Calculations on C2N5Nb7 (Immm) (48% unlike-species pairs, Immm ordering) with PBEsol yield a formation energy of -1.06 eV/atom.